Sc3GaO6 (R-3) by MACE-MPA-0 (machine-learned potential) => energy of mixing from Sc2O3 and Ga2O3 in the R-3 structure 25.14 meV/atom